Calculated properties

| compound | symmetry | case | theory | remark | result |
|---|---|---|---|---|---|
| zircon-type hafnium silicate | - | boron at the silicon position neighboring fluorine at the oxygen position, in its lowest form at each charge | r2SCAN meta-GGA | not checked against measurements | lowest eigenvalue of the elastic dipole tensor in charge state 0 (positive for lattice expansion) -11.1 eV; P2 (q = 0), elastic dipole tensor eigenvalue with P1 ≤ P2 ≤ P3 (positive for expansion) -8.2 eV; largest principal value of the elastic dipole tensor in charge state 0 (positive for lattice expansion) 0.3 eV |
| a Ga vacancy near the interface of SiO2 on the polar faces of GaN | - | 6.0 Å into the GaN from interface 1, the Ga face, (0001), of GaN against SiO2, at a site bonded to 4 N | r2SCAN meta-GGA | one site in one model; not converged with the cell's size; an unsure charge correction; the same calculation in HSE06 missed its lab check | effective correlation energy U_eff at charge state -1 0.38 eV; effective correlation energy U_eff at charge state -2 0.36 eV |
| near-interface nitrogen vacancy in the hBN/monolayer WSe2 heterostructure | - | 1.9 Å into the h-BN from interface 1, at a site bonded to 3 B | HISS | one site in one model; one charge is only metastable; includes a wider rearrangement of the stack; not converged with the cell's size; the same calculation in HSE06 missed its lab check | CTL (+1/0) referenced to the VBM of single-layer WSe2 1.91 eV |
| the reaction AlH3(N(CH3)3)* → AlH3* + N(CH3)3* on Mo(110) precovered with 8.0 Cl per nm² | - | 1.12 nm² cell | r2SCAN+rVV10//rev-vdW-DF2 | the same calculation in rev-vdW-DF2 missed its lab check on clean surfaces' barriers; the barrier may be too high, as the path starts above the reactants' lowest state; the layer rearranges into a higher form than its reference, and a lower one may exist; the clean surface was searched harder than the layer; only an estimate, as no saddle converged | transition-state destabilization relative to the clean surface, both energies referenced to the gas (positive = less stable) 2.83 eV |
| gaseous NiFCl | - | name: chlorofluoronickel | G0W0@ωB97X-D3(BJ)//ωB97X-D3(BJ) | not checked against measurements | binding energy of occupied level 1, counted from the highest, with levels of like energy grouped 12.3 eV; binding energy of occupied level 2, counted from the highest, with levels of like energy grouped 12.3 eV; binding energy of occupied level 3, counted from the highest, with levels of like energy grouped 12.4 eV; binding energy of occupied level 4, counted from the highest, with levels of like energy grouped 13.0 eV; binding energy of occupied level 5, counted from the highest, with levels of like energy grouped 13.5 eV; binding energy of occupied level 6, counted from the highest, with levels of like energy grouped 13.9 eV |
| gas-phase abstraction Ir(MeCp)(chd) + O → Ir(cyclo[CH2CHCHCHCHCH])(MeCp) + OH | - | chd: 1,3-cyclohexadiene | ωB97M-V//ωB97X-D3(BJ) | this method missed its lab check on transition metals' reaction enthalpies | H(products) − H(reactants) at 298 K -53.5 kJ mol⁻¹; ΔG_rxn (100 °C, 1 bar) -65.6 kJ mol⁻¹; ΔG_rxn (200 °C, 1 bar) -69.2 kJ mol⁻¹; ΔG_rxn (300 °C, 1 bar) -73.1 kJ mol⁻¹; ΔG_rxn (400 °C, 1 bar) -77.0 kJ mol⁻¹ |
| the aqueous cleavage of the Si-Si bond of SiHF2-SiH3 (a cluster model of silicon) by F⁻ with NH4⁺ | - | 3 further explicit waters, etchant at 1 mol/L, its parts already together, associative path | r2SCAN-D4/SMD//B3LYP-D4 | this method missed its lab check; the change with temperature is unreliable | lg(k/s⁻¹) per bond from Eyring theory at 80 °C and c(preassociated etchant) = 1 mol/L 2.4 |
| amorphous MgSiO3 network | - | reaction Si-O + H2 → Si-H + H-O of one molecule with one Si-O bond, at one 1.56 Å bond picked for a low transition state, with the attacked Si bonded to 4 O, and the leaving O to 1 Si and 1 Mg at an angle of 144° to the bond | r2SCAN on r2SCAN+rVV10 geometries | barely checked against measurements; a learned potential made the glass; probably about 0.2 eV too low, to judge by coupled cluster on molecules; the search is unsure in glasses with a metal; includes the molecule's move from another atom, where it may react more easily; the attacked bond doesn't fully break | transition-state energy above the molecule's lowest state beside the bond 1.81 eV |
| amorphous phase of In-Ga-Zn-O with 1:4:1 cation stoichiometry | - | Ga atom (with a share of the trapped electrons; neighbours O at 1.88, 1.92 and 1.94 Å; nearest metal Ga at 2.56 Å; 1.84 Å from the defect) at an O vacancy holding one H (charge -1; as H on metal; the missing O was bonded to 3 Ga and 1 Zn; nearest metals Ga at 1.5 Å, Ga at 1.8 Å, Zn at 2.2 Å, Ga at 2.4 Å and Zn at 3.4 Å) | LAK ΔSCF on r2SCAN geometries | not checked against measurements; a learned potential made the glass; it may ionize in a larger cell; metals trap two of the electrons, and in HSE06 such forms are almost never as stable as charge +1; without the cell's charged background, about 0.2 eV higher per unit of positive charge | ΔBE(Ga 2p) relative to the Ga mean in the defect-free film -0.90 eV |
| amorphous In-Ga-O with In:Ga = 2:1 | - | O atom (bonded to 1 In and 3 Ga at 1.86 to 2.65 Å), defect-free, quenched sample 4 | r2SCAN meta-GGA | such values missed their lab check; a learned potential made the glass | ¹⁷O quadrupole coupling constant (C_Q) 5.10 MHz; EFG tensor asymmetry 0.14 |
| calcium-doped wurtzite Zn0.67Mg0.33O (16.7% of cation sites) | - | stress-free, one quasi-random Zn24Mg16Ca8O48 cell, single domain | DFT-LDA | the same calculation in r2SCAN+rVV10 missed its lab check | 33 component of the piezoelectric strain tensor d 37.2 pm/V; 31 component of the piezoelectric strain tensor d -15.2 pm/V; 15 component of the piezoelectric strain tensor d -10.6 pm/V; substrate-clamped piezoelectric response d33,f along c 13.43 pm/V |
| InAl3P4 | P-43m | Mo on Al's site, an ordered alloy | r2SCAN with HSE06 band edges | such peaks were too low in GaN | luminescence band maximum for radiative capture of a hole by the defect with charge 0 1.17 eV |